Calculated properties

| compound | case | theory | remark | result |
|---|---|---|---|---|
| W solute at the (11-22)[1-100] STGB in hcp Ru | replacing Ru, 4.23 solute atoms per nm² | r2SCAN meta-GGA | - | shortest W-Ru distance 2.64 Å; Bader charge of the W solute 0.88 e; expansion normal to the boundary, relative to the clean one 0.04 Å |
| Al-site W in the Σ5 (310)/[001] symmetric tilt GB of RuAl with the CsCl structure | solute coverage 1.18 atoms/nm² | r2SCAN meta-GGA | the solute's site lies off the boundary plane | shortest W-Ru distance 2.54 Å; shortest W-Al distance 2.86 Å; Bader charge of the W solute 0.88 e; expansion normal to the boundary, relative to the clean one 0.04 Å |